First-principles data

[HSE06] m-hafnium oxide, Y–Sc defect pair (Y_Hf–Sc_Hf), charge -1, spin 1/2, about C1 symmetry, nucleus: O with 2 Hf at 2.03 to 2.12 Å and 1 Sc at 2.06 Å, 2.8 Å from the atom with the most spin (remark: this charge is never the stable one): Fermi contact hyperfine coupling a_iso of ¹⁷O = -7.70 MHz, anisotropic ¹⁷O hyperfine coupling constant b (A∥ = a + 2b) = -7.64 MHz, ¹⁷O quadrupole coupling constant = -0.91 MHz, EFG asymmetry parameter η = 0.75, site spin magnetisation (Voronoi-cell integration) = 0.043 electrons, net s-electron spin within the atom's projector augmented-wave sphere = 0.001 electrons